Calculated properties

1. Pm-3m HfIr3(110) on Fm-3m CdO(100): r²SCAN+rVV10 (remark: this method failed a lab check: work of separation) W$_{sep}$ 2.14 J m-2
2. P4/mmm FePd(001) on P-3m1 HfTe2(0001): r²SCAN+rVV10 W$_{sep}$ 1.19 J m-2, minimum atom–atom distance between film and substrate 2.70 Å, contact potential difference V$_{CPD}$ -0.18 eV
3. CuZn (110)/Ta$_{3}$N$_{5}$ (110): r²SCAN+rVV10 (remark: this method failed its lab check) W$_{sep}$ 1.15 J m-2, metal–substrate work of adhesion W$_{a}$ (not exceeding 2σ_metal) 1.15 J m-2, contact angle 107 °
4. Fm-3m HfO2(110) on F-43m CdSe(110): r²SCAN+rVV10 W$_{sep}$ 0.76 J m-2, minimum atom–atom distance between film and substrate 2.25 Å, interfacial dipole -1.65 eV